Q: What does DFT (r2SCAN) give for SrOF in C2/m, #12?
A: The mean Sr-site bond distance (CN = 8) is 2.534 Å.